{"formula": "(010)-oriented monoclinic Ga2PAs surface", "sg": "P2_1/m, no. 11", "case": "d_slab = 13.7 Å", "xc": "PBEsol", "specific surface energy [J/m2]": 0.82}
{"formula": "tetragonal SrMnSb2 (strontium manganese antimonide)", "sg": "P4/nmm, no. 129", "case": "(101) slab, d_slab = 4.1 Å", "xc": "HSE06", "remark": "not the ground state", "calculated energy gap [eV]": 0.00}
{"formula": "CuSn2", "sg": "Pnma", "case": "(001) surface, 11.7 Å film", "xc": "LDA", "remark": "doubtful", "mean density of states in a window of roughly ±0.2 eV centred on EF [states/eV per atom]": 0.483}
{"formula": "trigonal CdZn2Se3 (cadmium zinc selenide)", "sg": "P31m, no. 157", "case": "(10-10) slab, d_slab = 6.1 Å", "xc": "r²SCAN", "CBM depth below vacuum [eV]": 3.61}
{"formula": "δ′-niobium nitride", "sg": "P6_3/mmc, no. 194", "case": "Re replacing Nb, substitution level 1/18", "xc": "PBEsol", "substitution energy [eV]": 3.79}
{"formula": "hexagonal CaPtGe (calcium platinum germanide)", "sg": "P-62m, no. 189", "case": "(10-10) slab, d_slab = 18.2 Å", "xc": "PBEsol", "specific surface energy [J/m2]": 1.09}
{"formula": "monoclinic InAl5As6 (indium aluminum arsenide)", "sg": "C2, no. 5", "case": "neutral vacant In site, 48-atom host supercell", "xc": "LDA", "remark": "doubtful: the moment doesn't fit the electron count, so bands are partly filled on this k-mesh", "total magnetic moment per cell [μB]": 2.542, "largest on-site spin moment [μB]": 0.458}
{"formula": "MnFeAs", "sg": "F-43m", "case": "(110) surface, 3.8 Å film", "xc": "MS-PBEl", "remark": "doubtful", "mean density of states in a window of roughly ±0.2 eV centred on EF [states/eV per atom]": 0.423, "spin polarization near the Fermi level [%]": 33.33, "largest on-site spin moment [μB]": 3.417}
{"formula": "MgYAlGe2", "sg": "P3m1", "case": "(11-20) surface, 8.5 Å film", "xc": "r²SCAN", "ionization potential (IP) [eV]": 3.89}
{"formula": "Ti2Cr2AlC3 MAX phase", "xc": "PBEsol", "ΔHf [eV per atom]": -0.57}
{"formula": "monoclinic CsLiSe (cesium lithium selenide)", "sg": "P2_1/m, no. 11", "xc": "M06-HF", "calculated energy gap [eV]": 7.07}
{"formula": "monoclinic Sc2AlInSe6 (scandium aluminum indium selenide)", "sg": "Cm, no. 8", "xc": "r2SCAN+D3(BJ)", "ΔHf [eV per atom]": -1.33}
{"formula": "TiTa", "sg": "P4/nmm", "case": "(100) surface, 8.2 Å film", "xc": "SG4", "work function φ [eV]": 3.51}
{"formula": "orthorhombic YPtAl intermetallic", "sg": "Pnma, no. 62", "case": "(010) slab, d_slab = 4.4 Å", "xc": "vdW-DF2", "remark": "doubtful: it includes the strain energy of another functional's geometry", "specific surface energy [J/m2]": 1.16}
{"formula": "Ti2AlN", "sg": "P63/mmc", "case": "Pb substituting for Ti, 1 in 16", "xc": "N12", "substitution energy [eV]": 4.93}
{"formula": "orthorhombic Al7P3As3Sb", "sg": "Imm2, no. 44", "case": "neutral vacant P site (site 1 of 3), 28-atom host supercell", "xc": "r²SCAN", "calculated energy separation between the highest filled and lowest empty states [eV]": 0.000}
{"formula": "trigonal vanadium(II) bromide (VBr2)", "sg": "P-3m1, no. 164", "xc": "LDA", "remark": "not the ground state", "largest on-site spin moment [μB]": 2.617}
{"formula": "Mg3MoO6", "sg": "R3", "case": "neutral Mo vacancy, 70-atom cell", "xc": "HSE06", "calculated energy separation between the highest filled and lowest empty states [eV]": 1.941, "total magnetic moment per cell [μB]": 6, "largest on-site spin moment [μB]": 0.829}
{"formula": "MnTeMoO6", "case": "neutral O vacancy (site 3 of 3) in a sheet, 36-atom cell", "xc": "HISS", "calculated largest eigenvalue gap in the neighborhood of the Fermi level [eV]": 2.532, "calculated energy separation between the highest filled and lowest empty states [eV]": 2.532, "total magnetic moment per cell [μB]": 20, "largest on-site spin moment [μB]": 4.461}
{"formula": "rhombohedral V3PO7", "sg": "R3m, no. 160", "xc": "HISS", "calculated energy gap [eV]": 4.15}
{"formula": "Ti4Pd5Zn", "sg": "P4/mmm", "case": "Li substituting for Pd (site 3 of 3), 1 in 20", "xc": "PBEsol", "substitution energy [eV]": 1.14}
{"formula": "monoclinic strontium selenate (SrSeO4)", "sg": "P2_1/c, no. 14", "case": "(001) slab, d_slab = 10.4 Å", "xc": "r²SCAN", "calculated energy gap [eV]": 4.50}
{"formula": "BaAg2In2", "sg": "P4/nmm", "xc": "WC", "mean density of states in a window of roughly ±0.2 eV centred on EF [states/eV per atom]": 0.660}
{"formula": "tetragonal Eu4Zn7CuGa8 intermetallic", "sg": "I-42m, no. 121", "xc": "HSE06", "remark": "not the ground state", "calculated energy gap [eV]": 0.00}